First-principles data

Crystal; Method; Remark; low-frequency dielectric constant
glassy Ga₂₄Ge₃₄Te₂₀Se₂₂; r2SCAN; a learned potential made the glass; 17.9
glassy Al₀.₅₁Si₀.₄₉O₀.₈₁₉N₀.₆₁₈; r2SCAN; a learned potential made the glass; 7.41
amorphous Sb20Ge14Se66; r2SCAN; a learned potential made the glass; 15.1
glassy 88.9SiO₂·11.1P₂O₅; r2SCAN; a learned potential made the glass; 3.96
amorphous Hf70Al25Si5 oxynitride with 50% N; r2SCAN; a learned potential made the glass; 20.0
glassy 82.4SiO₂·17.6K₂O; r2SCAN; a learned potential made the glass; 5.58
amorphous Al63Si32Ti5 oxide; r2SCAN; a learned potential made the glass; 6.76
glassy Ag₂₀Si₂₃S₅₇; r2SCAN; a learned potential made the glass; 9.27